{"formula": "SrPt₂In₂", "sg": "C2/m", "xc": "r2SCAN", "calculated band gap [eV]": 0.00}
{"formula": "LaY5Se6", "sg": "C2/m", "xc": "HSE06", "calculated band gap [eV]": 0.00}
{"formula": "BaB₂O₄", "sg": "Imma", "xc": "HSE06", "calculated band gap [eV]": 6.84, "expt.": "BaB2O4 (R3c): band gap 6.2 eV (direct)"}
{"formula": "barysilite Pb₈MnSi₆O₂₁", "xc": "r²SCAN+U", "calculated band gap [eV]": 3.00}
{"formula": "La₄GeTeSe₂", "sg": "P2/m", "xc": "HSE06", "calculated band gap [eV]": 0.00}
{"formula": "K₂BeH₄", "sg": "Pnma", "xc": "r2SCAN", "calculated band gap [eV]": 5.28}
{"formula": "Sr₂Cu(BO₃)₂", "sg": "C2/m", "xc": "HSE06", "calculated band gap [eV]": 4.02}
{"formula": "Ba2PaVO6", "sg": "Fm-3m", "xc": "HSE06", "calculated band gap [eV]": 2.62}
{"formula": "CsKMgF₄", "sg": "I4mm", "xc": "HSE06", "calculated band gap [eV]": 7.97}
{"formula": "CaNiF₄", "sg": "C2/c", "xc": "HSE06", "calculated band gap [eV]": 6.11}
{"formula": "Cs₆BrF₅", "sg": "C2/m", "xc": "r²SCAN+rVV10", "calculated band gap [eV]": 5.48}
{"formula": "Mg2SnF6", "sg": "P-31m", "xc": "HSE06", "calculated band gap [eV]": 5.49}
{"formula": "Na₃PaI₂Cl₆", "sg": "C2/m", "xc": "HSE06", "calculated band gap [eV]": 2.16}
{"formula": "AgP₃S₆", "sg": "P2/c", "xc": "HSE06", "calculated band gap [eV]": 2.53}
{"formula": "PbSe", "sg": "Cmcm", "xc": "HSE06", "calculated band gap [eV]": 1.33, "expt.": "PbSe (phase not stated): band gap 0.27 eV (300 K, direct, at L point)"}
{"formula": "GeAs₂O₇", "sg": "P-1", "xc": "GW (G₀W₀@r²SCAN)", "calculated band gap [eV]": 5.87}
{"formula": "SrGa2Si2O8", "sg": "C2/c", "xc": "HSE06", "calculated band gap [eV]": 5.86}
{"formula": "MgNi₂Ga₅", "sg": "Immm", "xc": "r2SCAN", "calculated band gap [eV]": 0.00}
{"formula": "CaLa₃Mg₂", "sg": "P4/mmm", "xc": "r2SCAN", "calculated band gap [eV]": 0.00}
{"formula": "ordered Hg₀.₅Cd₀.₅S", "sg": "Pna2₁", "xc": "HSE06", "calculated band gap [eV]": 1.32}
{"formula": "Sc₈FeGa₂", "sg": "C2/m", "xc": "r2SCAN", "calculated band gap [eV]": 0.00}
{"formula": "LiPbVO₄", "sg": "P2₁/m", "xc": "HSE06", "calculated band gap [eV]": 4.35}
{"formula": "Ta₃SeI₃Br₄", "sg": "P3m1", "xc": "HSE06", "calculated band gap [eV]": 1.50}
{"formula": "LiCrAs₂O₇", "sg": "C2", "xc": "HSE06", "calculated band gap [eV]": 4.76}